| Formula | Space group | System | Theory | Remark | ΔE_sub [eV] |
|---|---|---|---|---|---|
| Pd3In | #221 | Cd_{Pd} center, 1 in 24 | PET-OMat-S (machine-learned potential) | - | -0.36 |
| Ti6Ir7Al16 | #225 | Hg_{Al} center (13-fold site), 1 in 16 | optB88-vdW | doubtful: it includes the strain energy of another functional's geometry | 2.45 |
| NbVO5 | Pnma | C substituting for O (site 3 of 4), 1 in 20 | GGA-PBEsol | - | 8.02 |
| Zr3GeN2 | #194 | Nb_{Zr} center (3-fold site), 1 in 18 | HSE | doubtful: it includes the strain energy of another functional's geometry | 1.00 |
| SnS2 (tin(IV) sulfide) | #166 | Ag_{Sn} center (site 1 of 2), 1 in 12 | PET-OMat-S (machine-learned potential) | doubtful: it includes the strain energy of another functional's geometry | 2.63 |
| MgTi | #129 | Zn_{Mg} center, 1 in 18 | GGA-PBEsol | - | -0.31 |
| GeSi2C2Sn | Pmm2 | N substituting for C (next to 4 Si), 1 in 8 | SOGGA | - | -0.79 |
| La2Ir2O7 | #227 | S_{O} center (next to 4 La), 1 in 28 | SevenNet-l3i5 (machine-learned potential) | - | 6.39 |
| CuAsSe | #62 | Si_{As} center, 1 in 8 | r²SCAN | - | -0.13 |
| Cd5HgS6 | #3 | N_{S} center (next to 4 Cd), 1 in 12 | r²SCAN | - | 4.07 |
| Ca2PdAl3 | #194 | Na_{Ca} center, 1 in 12 | GGA-PBEsol | - | 0.98 |
| Sr2SnF8 | #12 | Ge_{Sn} center, 1 in 4 | HSE | - | 0.07 |
| 2H-barium nickelate | - | Cu_{Ni} center, 1 in 6 | HSE | doubtful: it includes the strain energy of another functional's geometry | 3.14 |
| Ag2Cu | #12 | Cd_{Ag} center (site 3 of 3), 1 in 24 | r²SCAN | - | -0.26 |
| Ba5Nb4O15 | P-3m1 | In substituting for Nb (3-fold site), 1 in 4 | GGA-PBEsol | - | 8.73 |
| CaLa2Si2 | P4/mbm | Ga substituting for Si, 1 in 12 | PET-OMat-S (machine-learned potential) | - | 0.48 |